DFT-PBEsol run on U3Ru2NiAl3 (P-62m) (remark: without LO-TO splitting) finished: highest Γ-point phonon frequency = 376 1/cm
r²SCAN+D3(BJ) run on TiW2Ga3 (Cmmm) finished: DOS near EF (about ±0.2 eV) = 0.524 states/eV per atom
PET-OMat-S (machine-learned potential) run on Ti5Mo4Cu (P4/mmm) finished: V/N = 15.6 Å³/atom
N12 run on PdNiCuSb (Pmmm) finished: softest optical mode frequency at q = 0 (negative if unstable) = 55.61 1/cm
rVV10+U+SOC run on Gd2CN2O2 (P-3m1) finished: net spin moment = 1.99 μB/atom
SCAN+rVV10 run on MnCu5As (P4/mmm), at 5 GPa finished: net spin moment = 0.64 μB/atom
r²SCAN+rVV10 run on NiSe2 (P63mc) finished: calculated energy gap = 0.00 eV
DFT-r2SCAN run on CaZn2Si2 (I4/mmm), at the lattice parameters of CaAu2Si2 finished: mean nearest-neighbour distance = 2.615 Å, ⟨d⟩ from the Zn site to its 4 NNs = 2.544 Å